Simulation summary

[DD-PBE0 on HSE06 geometries] gallium nitride, Fe_Ga–Al_Ga center, charge 0, spin 5/2, about C1 symmetry, nucleus: Ga with 4 N at 1.95 Å, 3.2 Å from the atom with the most spin (remark: the isotropic part lacks core polarization): ⁶⁹Ga isotropic hyperfine coupling = 7.13 MHz, dipolar hyperfine coupling T(⁶⁹Ga) (A∥ = A_iso + 2T) = 1.00 MHz
[r2SCAN on HSE06 geometries] monoclinic gallium oxide, H_i–Li_Ga center, charge 0, spin 1/2, on the Ga site with 4 O at a mean 1.84 Å, about C1 symmetry, nucleus: Ga with 4 O at 1.82 to 1.89 Å, 1.89 Å from the atom with the most spin (remark: the isotropic part lacks core polarization; in a test radical the isotropic part was over 25% off the all-electron value): ⁶⁹Ga isotropic hyperfine coupling = -79.8 MHz, dipolar hyperfine coupling T(⁶⁹Ga) (A∥ = A_iso + 2T) = 1.44 MHz